First-principles data

Crystal & System & Functional & Remark & Core-level C 1s binding-energy shift (relative to C bonded to 2 H, N and C in gaseous Hf(NEt2)4, a mean over 8 such atoms) [eV] & Initial-state part of the C 1s shift (relative to C bonded to 2 H, N and C in gaseous Hf(NEt2)4, a mean over 8 such atoms) [eV] & Final-state (screening) part of the C 1s shift (relative to C bonded to 2 H, N and C in gaseous Hf(NEt2)4, a mean over 8 such atoms) [eV] \\
\hline
α-cristobalite SiO2(101) with 4.9 single silanols per nm² & C atom (in C8H21HfN2; bonded to 2 H, N and C; C-N 1.45 Å, C-C 1.53 Å) of the adsorbed product of the step O-Hf(NEt2)3* → O-HfH(NEt2)2* + EtN=CHMe (earlier: Hf(NEt2)4 binds at O-H and loses NEt2 as HNEt2), coverage 0.61 per nm² & r2SCAN ΔSCF on r2SCAN+rVV10 geometries & not checked against measurements; the product may have lower forms & 0.54 & 0.93 & -0.39 \\